Rb2As2Se3S (P1) by r2SCAN+rVV10 -> nearest neighbours (As–S) 2.17 Å, nearest neighbours (As–Se) 2.36 Å, nearest neighbours (Rb–S) 3.28 Å
Heusler Cu2GdIn by r²SCAN -> nearest neighbours (Cu–In) 2.87 Å, nearest neighbours (Gd–Cu) 2.87 Å
LiNa3Se8U3 (R-3m, #166) by r2SCAN+rVV10 -> nearest neighbours (U–Se) 2.81 Å, nearest neighbours (Li–Se) 2.88 Å, nearest neighbours (Na–Se) 2.95 Å
InPd2Ti (P4/mmm, #123) by r²SCAN -> nearest neighbours (Pd–Ti) 2.69 Å, nearest neighbours (Pd–In) 2.90 Å
Bi2FLa2OS4 (P-4m2, #115) by r²SCAN -> nearest neighbours (La–F) 2.48 Å, nearest neighbours (La–O) 2.48 Å, nearest neighbours (Bi–S) 2.62 Å
Sc2Ru4Al3 (P-3m1) by r²SCAN -> nearest neighbours (Ru–Ru) 2.46 Å, nearest neighbours (Ru–Al) 2.55 Å, nearest neighbours (Sc–Ru) 2.64 Å
Cs2F8Sb (C2/m, #12) by r²SCAN -> nearest neighbours (Sb–F) 1.89 Å, nearest neighbours (F–F) 1.98 Å, nearest neighbours (Cs–F) 2.92 Å
Ge3La2O2Sc4 (I4/mmm, #139) by r²SCAN -> nearest neighbours (Sc–O) 2.17 Å, nearest neighbours (La–O) 2.65 Å, nearest neighbours (Sc–Ge) 2.82 Å
Pd2Sr3 (P4/mbm, #127) by r²SCAN -> nearest neighbours (Pd–Pd) 2.82 Å, nearest neighbours (Sr–Pd) 3.24 Å
AcMgSnH (P4/nmm) by r²SCAN -> nearest neighbours (Ac–H) 2.60 Å, nearest neighbours (Mg–Sn) 2.93 Å
Ba6NPt2 (P2_1/c, #14) by r²SCAN -> nearest neighbours (Ba–N) 2.68 Å, nearest neighbours (Ba–Pt) 3.14 Å
Sr3AlP3 (Pnma) by r2SCAN+rVV10 -> nearest neighbours (Al–P) 2.39 Å, nearest neighbours (Sr–P) 2.96 Å
Ag6Al6Mg (P6/mmm, #191) by r²SCAN -> nearest neighbours (Al–Al) 2.67 Å, nearest neighbours (Ag–Al) 2.70 Å, nearest neighbours (Mg–Ag) 2.97 Å
LaS4Y3 (Cmmm, #65) by r²SCAN -> nearest neighbours (Y–S) 2.73 Å, nearest neighbours (La–S) 2.89 Å
Co5MgZn7 (Imm2, #44) by r²SCAN -> nearest neighbours (Co–Co) 2.39 Å, nearest neighbours (Co–Zn) 2.45 Å, nearest neighbours (Mg–Zn) 2.71 Å
ordered Ba0.25Sr0.75Cu2B2O6 (P222, #16) by r²SCAN -> nearest neighbours (B–O) 1.36 Å, nearest neighbours (Cu–O) 1.92 Å, nearest neighbours (Sr–O) 2.60 Å, nearest neighbours (Ba–O) 2.73 Å
GaRhRu2Sc4 (R-3m, #166) by r²SCAN -> nearest neighbours (Sc–Rh) 2.74 Å, nearest neighbours (Sc–Ru) 2.76 Å, nearest neighbours (Sc–Ga) 2.82 Å
C8H12FNO4S (P-1, #2) by r2SCAN+rVV10 -> nearest neighbours (H–O) 0.97 Å, nearest neighbours (C–H) 1.08 Å, nearest neighbours (C–O) 1.25 Å, nearest neighbours (C–N) 1.34 Å, nearest neighbours (O–S) 1.43 Å, nearest neighbours (S–F) 1.59 Å
ScTiCuGa (F-43m) by r²SCAN -> nearest neighbours (Sc–Cu) 2.78 Å, nearest neighbours (Sc–Ga) 2.78 Å, nearest neighbours (Ti–Cu) 2.78 Å
BaBr8HgSn2 (P-1, #2) by r2SCAN+rVV10 -> nearest neighbours (Hg–Br) 2.52 Å, nearest neighbours (Sn–Br) 2.75 Å, nearest neighbours (Ba–Br) 3.19 Å
F4MnZn (Cc, #9) by r2SCAN+U -> nearest neighbours (Zn–F) 1.94 Å, nearest neighbours (Mn–F) 2.08 Å
Cl6INa (C2/c, #15) by r2SCAN+rVV10 -> nearest neighbours (I–Cl) 2.48 Å, nearest neighbours (Na–Cl) 2.91 Å
C16H15ClN2O2S (P-1, #2) by r2SCAN+rVV10 -> nearest neighbours (H–O) 0.97 Å, nearest neighbours (H–N) 1.05 Å, nearest neighbours (C–H) 1.08 Å, nearest neighbours (C–O) 1.23 Å, nearest neighbours (C–N) 1.31 Å, nearest neighbours (C–C) 1.38 Å
ScRh4ZnGa2 (P4/mmm) by r²SCAN -> nearest neighbours (Rh–Ga) 2.60 Å, nearest neighbours (Rh–Zn) 2.60 Å, nearest neighbours (Sc–Rh) 2.67 Å
BrCuLaO7Ta2 (P4/mmm, #123) by r²SCAN -> nearest neighbours (Ta–O) 1.78 Å, nearest neighbours (Cu–O) 1.83 Å, nearest neighbours (La–O) 2.66 Å, nearest neighbours (Cu–Br) 2.75 Å
CdCl6Hf (P-31c, #163) by r2SCAN+rVV10 -> nearest neighbours (Hf–Cl) 2.46 Å, nearest neighbours (Cd–Cl) 2.63 Å
Bi3LaTi (Pbcm, #57) by r2SCAN+rVV10 -> nearest neighbours (Ti–Bi) 2.83 Å, nearest neighbours (Bi–Bi) 3.18 Å, nearest neighbours (La–Bi) 3.39 Å
Co9NbTi2 (R-3m, #166) by r²SCAN -> nearest neighbours (Co–Co) 2.31 Å, nearest neighbours (Ti–Co) 2.67 Å, nearest neighbours (Nb–Co) 2.72 Å
diiron nitride (P-1, #2) by r²SCAN -> nearest neighbours (Fe–N) 1.85 Å
Cr2RhTe6 (P-31m, #162) by r2SCAN+rVV10 -> nearest neighbours (Rh–Te) 2.66 Å, nearest neighbours (Cr–Te) 2.70 Å
AmAt2·2H2O (C2/c, #15) by r²SCAN -> nearest neighbours (O–H) 0.98 Å, nearest neighbours (H–At) 2.72 Å, nearest neighbours (Am–O) 2.73 Å
Y6BiTe5 (C2/m) by r2SCAN+rVV10 -> nearest neighbours (Y–Te) 3.07 Å, nearest neighbours (Y–Bi) 3.08 Å